We ran RPBE on r2SCAN geometries on Zn on Al's site in Ru2Al3 in I4/mmm (the lowest of the inequivalent sites) (remark: not checked against measurements) and found that its defect formation energy of dissolved Zn, chemical potentials fixed by bulk Zn and bulk Al is 1.20 eV.